Computed values

DFT (PBE) predicts that Cl substituting for O (site 4 of 4) in Ba2SrHf3O9 in Cmmm (1 in 18) (remark: doubtful) has a net spin magnetisation per cell of 0.163 μB and a largest on-site spin moment of 0.008 μB. PET-OMat-S (machine-learned potential) gives the (001) surface of Pb3SSe2 in Immm (19.2 Å film) a surface energy γ of 0.32 J/m^2.